{"compound": "mono-Cl-terminated Si(111), one Cl per top-layer Si", "system": "etch step Cl2(g) → Cl (held as an anion, near the surface but with no covalent bond to it) + Cl (on its neighbour Si and a further Si), with the surface's Si-Si parted (the first reaction of Cl2 near the Si-Si back bond of (*Si)3SiCl), surface unit cell of 1.15 nm²", "method": "HSE06-D3(BJ)//r2SCAN+rVV10 with a ωB97M-V cluster correction", "remark": "not checked against measurements", "adsorption energy before reaction (negative if bound) [eV]": -0.14, "reaction energy (from the separated reactants to the product) [eV]": 1.75}
{"compound": "amorphous SiO2 with 4.1 OH per nm²", "system": "reaction O-H* + Hf(NEtMe)4 → O-Hf(NEtMe)3* + HNEtMe (first ligand exchange), 1.45 nm² cell", "method": "r2SCAN+rVV10", "remark": "not checked against measurements; one patch of a glass that a learned potential made", "adsorption energy before reaction (negative if bound) [eV]": -1.48, "reaction energy (from the separated reactants to the separated products) [eV]": -2.06, "reaction energy (from the separated reactants to the adsorbed products, before desorption) [eV]": -2.44, "desorption energy of the gaseous product [eV]": 0.38}